Calculations on Sc4NiPt2 in No. 166 with r²SCAN yield an elastic constant (C11) of 174 GPa, an elastic constant (C12) of 88.6 GPa, an elastic constant (C13) of 88.6 GPa, an elastic constant (C33) of 162 GPa, an elastic constant (C44) of 54.9 GPa and an elastic constant (C14) of 9.5 GPa.

With r²SCAN+U, we obtain for Sr5Ca3Mn5Ti3O24 in No. 1 an elastic constant (C11) of 298 GPa, an elastic constant (C12) of 128 GPa, an elastic constant (C13) of 152 GPa, an elastic constant (C22) of 311 GPa, an elastic constant (C23) of 112 GPa and an elastic constant (C33) of 286 GPa.

Calculations on YCuS2 in P212121 with r²SCAN yield an elastic constant (C44) of 40.4 GPa, an elastic constant (C55) of 45.3 GPa and an elastic constant (C66) of 45.0 GPa.

With r²SCAN, we obtain for Cu2ZnSiSe3S in Cm an elastic constant (C46) of -0.6 GPa.

With r²SCAN, we obtain for Ca4YO(BO3)3 in Cm an elastic constant (C44) of 28.5 GPa, an elastic constant (C55) of 46.9 GPa, an elastic constant (C66) of 55.8 GPa, an elastic constant (C15) of 5.0 GPa, an elastic constant (C25) of 0.6 GPa and an elastic constant (C35) of 4.3 GPa.

Calculations on Sc2MnPt9 in No. 123 with r²SCAN yield an elastic constant (C11) of 313 GPa, an elastic constant (C12) of 173 GPa, an elastic constant (C13) of 173 GPa, an elastic constant (C33) of 315 GPa, an elastic constant (C44) of 115 GPa and an elastic constant (C66) of 115 GPa.

Calculations on SrB4O7 in No. 31 with r²SCAN yield an elastic constant (C11) of 305 GPa, an elastic constant (C12) of 84.0 GPa, an elastic constant (C13) of 66.3 GPa, an elastic constant (C22) of 351 GPa, an elastic constant (C23) of 55.7 GPa and an elastic constant (C33) of 376 GPa.

Calculations on Rh2SbAs in Pmn21 with r²SCAN yield an elastic constant (C11) of 220 GPa, an elastic constant (C12) of 147 GPa, an elastic constant (C13) of 116 GPa, an elastic constant (C22) of 222 GPa, an elastic constant (C23) of 130 GPa and an elastic constant (C33) of 209 GPa.

Calculations on La2YAlO in P4/mmm with r²SCAN yield an elastic constant (C11) of 140 GPa, an elastic constant (C12) of 24.6 GPa, an elastic constant (C13) of 50.0 GPa, an elastic constant (C33) of 140 GPa, an elastic constant (C44) of 48.3 GPa and an elastic constant (C66) of 24.8 GPa.

Calculations on CrMnPt2 in No. 47 with r²SCAN yield an elastic constant (C44) of 128 GPa, an elastic constant (C55) of 76.4 GPa and an elastic constant (C66) of 127 GPa.

With r²SCAN+rVV10, we obtain for C12H18N8O6 in No. 2 an elastic constant (C44) of 5.1 GPa, an elastic constant (C55) of 6.6 GPa, an elastic constant (C66) of 11.7 GPa, an elastic constant (C14) of -0.2 GPa, an elastic constant (C15) of 3.8 GPa and an elastic constant (C16) of -7.2 GPa.

With r²SCAN, we obtain for NiRhZn2 in No. 225 an elastic constant (C11) of 233 GPa, an elastic constant (C12) of 159 GPa and an elastic constant (C44) of 108 GPa.

With r²SCAN, we obtain for La3MgC4 in No. 12 an elastic constant (C11) of 151 GPa, an elastic constant (C12) of 38.7 GPa, an elastic constant (C13) of 38.6 GPa, an elastic constant (C22) of 148 GPa, an elastic constant (C23) of 36.5 GPa and an elastic constant (C33) of 184 GPa.

Calculations on Fe6IrGe in No. 123 with r²SCAN yield an elastic constant (C11) of 285 GPa, an elastic constant (C12) of 55.4 GPa, an elastic constant (C13) of 149 GPa, an elastic constant (C33) of 210 GPa, an elastic constant (C44) of 106 GPa and an elastic constant (C66) of 30.7 GPa.

With r²SCAN+rVV10, we obtain for InAsSe3S in No. 1 an elastic constant (C24) of -1.0 GPa, an elastic constant (C25) of -0.1 GPa, an elastic constant (C26) of 1.6 GPa, an elastic constant (C34) of 2.0 GPa, an elastic constant (C35) of -1.9 GPa and an elastic constant (C36) of -0.5 GPa.

Calculations on CaYRu2Si4 in No. 6 with r²SCAN yield an elastic constant (C46) of -7.2 GPa.